Computed values

The reaction B-N + HCl → B-Cl + H-N of one molecule with one B-N bond in sp²-hybridized amorphous BN (at one 1.44 Å bond picked for a low transition state, with the attacked B bonded to 3 N, and the leaving N to 3 B at angles of 106° and 112° to the bond, in the product) was studied in r2SCAN+rVV10 (remark: the glass is a bond-switching model), where its net charge on the attacked B by Bader partitioning equals 2.20 e, its leaving N Bader charge equals -1.93 e, its Bader charge of the chlorine from the molecule equals -0.75 e and its Bader charge of the transferred hydrogen equals 0.44 e.

Within r2SCAN+rVV10, the reaction B-C + CH3OH → B-OCH3 + H-C of one molecule with one B-C bond in Si28B24N54C8H10 model of amorphous SiBCN with 8 at.% hydrogen (at one 1.6 Å bond picked as typical, with the attacked B bonded to 2 N and 1 C, and the leaving C to 2 B and 2 Si at angles of 92°, 118° and 121° to the bond, in the product) (remark: the glass is a bond-switching model) is found to have a net charge on the attacked B by Bader partitioning of 2.31 e, a leaving C Bader charge of -2.04 e, a Bader charge of the oxygen from the molecule of -1.40 e and a Bader charge of the transferred hydrogen of 0.05 e.

The reaction B-O + H2S → B-SH + H-O of one molecule with one B-O bond in B/P co-doped amorphous silica (3 B and 2 P per 14 Si, Si28B6P4O75 supercell) (at one 1.37 Å bond picked for a low transition state, with the attacked B bonded to 3 O, and the leaving O to 1 B and 1 Si at an angle of 118° to the bond, before the molecule comes) was studied in r2SCAN+rVV10 (remark: the glass is a bond-switching model), where its net charge on the attacked B by Bader partitioning equals 2.41 e and its leaving O Bader charge equals -1.61 e.